Calculated properties

Nb3Mn3ZnSi2 (niobium manganese zinc silicide) (space group P-62m), (0001) slab by DFT (r2SCAN) → surface energy 2.34 J/m²
ScHfPt6 (space group R-3m) by DFT (r2SCAN) → bulk modulus 232 GPa
NaCuNi3O8 (sodium copper nickel oxide) (space group P63/mmc) by r2SCAN+U → largest atomic moment 1.01 μB, magnetisation 0.00 T, lead of parallel spins over the best other order -34 meV per magnetic atom
Zn3FeO4 (zinc iron oxide) (space group Pm) by r2SCAN+U → magnetic moment 0.00 μB per atom
Fe3Ge2Si (space group P6/mmm), double counting: fixed, bands: pbesol, kelvin: 600 by PBEsol+DMFT at 600 K with a fixed double counting → magnetic ions' share of the states at the poorer edge of the gap by DMFT, taken as 0 if there is no gap or a wide band sets it 0.00 %
Fe2AgGe (iron silver germanide) (space group P-3) by DFT (r2SCAN) → largest atomic moment 2.96 μB, size of the spin polarisation at Fermi level 8 %
La4NiAu3 (space group Pmm2) by PBEsol+DMFT at 600 K with a fixed double counting, paramagnetic → paramagnet's gap by DMFT 0.0 eV, mass enhancement by DMFT 1.03, electronic heat capacity coefficient γ by DMFT, per formula unit 15.1 mJ/(mol K²), largest instantaneous local moment along one axis by DMFT 1.00 μB, paramagnet's largest lasting local moment along one axis by DMFT 0.05 μB
diarsenic triselenide (space group R-3m) by hybrid DFT (HSE06) → calculated band gap 0.83 eV; vs experiment: As2Se3 (amorphous): optical gap = 1.75 eV (approximate)
intermetallic Co4Ni5 (space group I4/mmm) by DFT (r2SCAN) → shear modulus 100 GPa, Young's modulus 262 GPa
Mg6Bi3As (magnesium bismuth arsenide) (space group Ia-3) by HSE06 with spin-orbit coupling → calculated band gap 0.51 eV
Sn7InV14Nb10H2 (space group Cmmm) by DFT (r2SCAN) → density 7.76 g/cm³, energy above competing phases 56 meV/atom, cohesive energy 4.84 eV/atom, states at Fermi level 0.54 per eV per atom
Be4BP (space group Pnma), (101) slab by DFT (r2SCAN) → surface energy 1.22 J/m²
CuNi2PtO5 (copper nickel platinum oxide) (space group P-1) by r2SCAN+U → largest atomic moment 1.67 μB, magnetisation 0.00 T, lead of parallel spins over the best other order -37 meV per magnetic atom
intermetallic La3Rh2Pt (space group P63/mcm) by DFT (r2SCAN) → density 8.68 g/cm³, energy above competing phases 140 meV/atom, cohesive energy 5.55 eV/atom, states at Fermi level 0.48 per eV per atom
BaZrSeS2 (space group Pnma) by r2SCAN+rVV10 → volume 25.2 Å³ per atom
intermetallic Mg4In5Ga3 (space group P-43m) by DFT (r2SCAN) → density 5.17 g/cm³, cohesive energy 2.40 eV/atom, states at Fermi level 0.221 per eV per atom